Formula & Symmetry & Case & Method & Result \\
\hline
Ti4WIr3 & I4/mmm & (001) surface & r2SCAN meta-GGA & electron work function 4.2 eV \\
Hf$_{4}$BN$_{3}$ & Pm-3m & - & Meep, on r²SCAN & polarization extinction ratio (PER) of the wire grid at 365 nm 14.3 dB; 365 nm transmittance as a wire-grid polarizer 65 % \\